Computed values

| Crystal | System | Functional | Remark | Quadrupole coupling C_Q of ¹⁷O [MHz] |
|---|---|---|---|---|
| amorphous indium gallium oxide with an atomic In:Ga ratio of 1:1 | O atom (bonded to 2 In and 1 Ga at 1.84 to 2.18 Å), undefected host, quenched structure no. 5 | LAK on r²SCAN geometries | such values missed their lab check; a learned potential made the glass | 6.05 |
| a-In–Ga–Zn–O with cation ratio In:Ga:Zn = 1:1:2 | O atom (bonded to 2 In and 2 Zn; 3.10 Å from the defect) at an O vacancy holding one H (charge -1; as H on metal; the missing O was bonded to 2 In and 2 Zn; nearest metals Zn at 1.9 Å, In at 2.1 Å, Zn at 2.7 Å, In at 3.0 Å and Ga at 3.2 Å) | HSE06 on r²SCAN geometries | such values missed their lab check; a learned potential made the glass; metals trap two of the electrons, and in HSE06 such forms are almost never as stable as charge +1; the sign means little, as η is near 1 | 1.87 |